Calculated properties

Q: What does HSE06 give for CdMgSSe (space group Pmc2₁, orthorhombic)?
A: The calculated widest gap near the Fermi level is 2.821 eV and the calculated gap between filled and empty levels is 2.821 eV.

Q: What does r²SCAN give for substitutional Hf on the Mo site (Hf_Mo) in ordered W₀.₅Mo₀.₅Si (space group P4mm, tetragonal) (1 out of 8)?
A: The substitution energy is 0.6 eV.

Task: estimate the GGA-PBEsol result for a neutral Sb self-interstitial (Sbᵢ) in AlAs₆Ga₆Sb (space group R3m, rhombohedral) (42-atom cell, μ_i = μ_i(pure element)).
Answer: defect formation energy 3.2 eV

Q: What does LDA give for a neutral S-site vacancy (V_S) (site 4 of 7) in Hf₃S₇SeZr (space group Pm, monoclinic) (24 atoms/cell) (remark: doubtful)?
A: The calculated widest gap near the Fermi level is 0.389 eV.

Q: What does mBEEF give for Al₁₆Ir₇Ti₆ (space group Fm-3m, cubic)?
A: The density of states within about 0.4 eV of the Fermi level is 0.518 states/eV per atom.

Q: What does r2SCAN+D3(BJ) give for IrSe₄Sn (space group C2/m, monoclinic)?
A: The lattice constant a is 11.52 Å, the lattice constant b is 3.710 Å, the lattice constant c is 6.649 Å, the density is 7.504 g/cm³, the mean distance to the nearest neighbour is 2.520 Å and the β of the conventional cell is 102.5 °.

Q: What does GGA-PBEsol give for As₂GaIn₄P₃ (space group Imm2, orthorhombic)?
A: The shear modulus (Hill average) is 32.52 GPa, the Young's modulus (Hill average) is 83.45 GPa, the Poisson's ratio (Hill average) is 0.283, the Vickers hardness (empirical estimate) is 4.910 GPa, the longitudinal speed of sound in a polycrystal is 4.606 km/s and the transverse speed of sound in a polycrystal is 2.533 km/s.

Q: What does HSE06 give for the Ba₂CuO₄(001) surface (space group I4/mmm, tetragonal) (film thickness 12.8 Å)?
A: The calculated band gap is 0.0 eV.

Q: What does r²SCAN give for a (101) surface slab of As₂BaRu₂ (approximately 8 Å thick, indexed in the ordered unit cell, with Sb on the outermost As sites)?
A: The work function is 4.4 eV.

Task: estimate the HSE06 result for substitutional Si on the P site (Si_P) in Cs₂PSe₅ (space group P-1, triclinic) (1 out of 4).
Answer: calculated widest gap near the Fermi level 2.456 eV and calculated gap between filled and empty levels 0.000 eV

Task: estimate the r2SCAN+rVV10 result for a neutral Sb vacancy (site 2 of 5) in Ga6PSb5 (space group P3m1) (36-atom cell).
Answer: calculated gap between filled and empty levels 0.000 eV

Task: estimate the r²SCAN result for substitutional Te on the Nb site (Te_Nb) in tetragonal yttrium orthoniobate (space group I4₁/a, tetragonal) (25% Te substitution).
Answer: net spin moment of the cell 1 μB

Task: estimate the HSEsol result for the Ag₂Au₄Pd₅(010) surface (space group P-1, triclinic) (film thickness 14.5 Å).
Answer: calculated band gap 0.0 eV

Q: What does r²SCAN give for a neutral Mg antisite on the Ga site (Mg_Ga) in GaMgNiRu (space group F-43m, cubic) (32 atoms/cell)?
A: The density of states within about 0.4 eV of the Fermi level is 0.442 states/eV per atom.

Q: What does PET-OMat-S (machine-learned potential) give for F₆Mn₂Sr (space group P-31m, trigonal)?
A: The lowest optical phonon at the zone centre (negative if imaginary) is 96.93 cm⁻¹.

Task: estimate the vdW-DF2 result for orthorhombic lanthanum copper oxide.
Answer: density of states within about 0.4 eV of the Fermi level 0.147 states/eV per atom